DFT results

Task: estimate the revPBE result for Pb2GeSe3 in P3m1 (P3m1 order with 33% unlike pairs) (remark: doubtful: it includes the strain energy of another functional's geometry).
Answer: total energy with respect to the P-3m1 configuration with 33% unlike-atom pairs 0.182 meV per atom

Task: estimate the DFT-PBEsol result for BaSr2O3 in P-3m1 (P3m1 chemical order, 33% hetero-pairs).
Answer: total energy with respect to the P-3m1 configuration with 33% unlike-atom pairs -0.001 meV per atom